Calculations on the recoil ejection of F from the surface of initially bare Si(100), with buckled dimers (p(2×2)), then modified (added F: 5.1 per nm²) (kick along the outward normal to the F atom, which has 1 F-Si bond to the surface and is outermost, 1.18 nm² cell at 0 K) with HSE06 on r²SCAN geometries (remark: the same calculation in r2SCAN missed its lab check on differences between elements' cohesive energies) yield an unrelaxed removal energy of neutral F (all atoms fixed) of 5.62 eV.